crystal  space group  case  functional  result
orthorhombic Sc2Ba2O5  Ima2  at a temperature of 300 K  r²SCAN  lattice thermal conductivity 3.2 W/m·K; phonon thermal conductivity of the isotopically pure crystal 3.2 W/m·K; lattice thermal conductivity at a grain size of 100 nm 2.1 W/m·K; lattice thermal diffusivity 1.5 mm²/s; constant-volume heat capacity 2.12 MJ/(m³ K); heat-capacity-weighted relative anharmonic linewidth (% of phonon frequency) 3.4
tetragonal TiCrPdO6  P42nm  at a temperature of 600 K  r²SCAN  phonon frequency below which 50% of the heat is carried for a grain size of 100 nm 111 cm^-1; phonon frequency below which 90% of the heat is carried for a grain size of 100 nm 302 cm^-1